bare α-Al2O3(0001), F atom (bonded to C; F-C 1.38 Å; one of 2 alike) of intact adsorbed hexafluorobutadiene, coverage 0.73 per nm²
functional: HSE06 ΔSCF on r2SCAN+rVV10 geometries
remark: its lab check passed, but had no case like this
F 1s core-level binding energy (CLBE, from the surface's pre-adsorption vacuum level, aligned to one measured peak): 691.06 eV

α-cristobalite SiO₂(101) with 4.9 Q³ silanols/nm², F atom (bonded to Si of the surface) of reacted XeF2 (split into FHOXe (with OH from the slab, with no bond to the surface) and F (on Si)), θ = 0.61 nm⁻²
functional: r2SCAN ΔSCF on r2SCAN+rVV10 geometries
remark: its lab check passed, but had no case like this; other products may be lower
F 1s core-level binding energy (CLBE, from the surface's pre-adsorption vacuum level, aligned to one measured peak): 692.50 eV

clean (1̄11)-oriented monoclinic HfO₂ surface, F atom (in F5Mo; bonded to Mo, and to Hf of the surface; one of 2 alike) of the adsorbed product of the step MoF6 → MoF5* + F*, θ = 0.76 nm⁻²
functional: PBEsol ΔSCF on r2SCAN+rVV10 geometries
remark: its lab check passed, but had no case like this; the product may have lower forms
F 1s core-level binding energy (CLBE, from the surface's pre-adsorption vacuum level, aligned to one measured peak): 690.20 eV

amorphous Si₃N₄ (NH₂: 4.3 nm⁻², NH: 4.3 nm⁻²), F atom (bonded to Hf; accepting an H bond from N; F-Hf 1.98 Å; one of 3 alike) of intact adsorbed HfF4, θ = 0.86 nm⁻²
functional: PBEsol ΔSCF on r2SCAN+rVV10 geometries
remark: its lab check passed, but had no case like this; one small patch, and a learned potential made the glass; the surface is metastable, as it has a lower form
F 1s core-level binding energy (CLBE, from the surface's pre-adsorption vacuum level, aligned to one measured peak): 688.40 eV

clean C54-TiSi₂(001), F atom (in F4Mo; bonded to Mo, and to Ti of the surface; one of 2 alike) of reacted MoF6 (split into F4Mo (on Si and Ti) and 2 × F (on Ti)), θ = 0.64 nm⁻²
functional: RPBE ΔSCF on r2SCAN+rVV10 geometries
remark: its lab check passed, but had no case like this; the thin slab distorts; the surface is metastable, as it has a lower form; other products may be lower
F 1s core-level binding energy (CLBE, Fermi-level reference, aligned to one measured peak): 684.79 eV

Mo(110) slab with a p(2×1) array of O adatoms in threefold-coordinated hollows (½ monolayer), F atom (in F4Mo; bonded to Mo, and to Mo of the surface) of reacted MoF6 (split into F4Mo (on Mo and O) and 2 × F (on Mo)), θ = 0.89 nm⁻²
functional: PBEsol ΔSCF on r2SCAN+rVV10 geometries
remark: its lab check passed, but had no case like this; other products may be lower
F 1s core-level binding energy (CLBE, Fermi-level reference, aligned to one measured peak): 684.22 eV

Ru(0001)-p(2×2)-O (θ = 1/4, hcp sites), F atom (bonded to Ru of the surface; one of 2 alike) of reacted F2 (split into 2 × F (on Ru)), θ = 0.99 nm⁻²
functional: r2SCAN ΔSCF on r2SCAN+rVV10 geometries
remark: its lab check passed, but had no case like this; other products may be lower
F 1s core-level binding energy (CLBE, Fermi-level reference, aligned to one measured peak): 681.96 eV